[vdW-DF-cx] gamma-MgH₂: conduction-band effective mass = 0.51 mₑ